Simulation summary

According to DFT (LDA), HfWN [P4/nmm] has an average volume per atom of 12.7 A^3/atom.